First-principles data

Q: What does BEEF-vdW on rescaled rev-vdW-DF2 geometries give for substitutional Ru at the Mo site 1.5 Å below the Si-terminated Mo<sub>3</sub>Si(110) surface (remark: the same calculation in rev-vdW-DF2 missed its lab check on pure metals)?
A: The Ru_Mo defect formation energy with chemical potentials from solid Ru and solid Mo is 0.27 eV and the E<sub>seg</sub> (vs. equivalent site 4.1 Å deep, negative when this site is preferred) is -0.16 eV.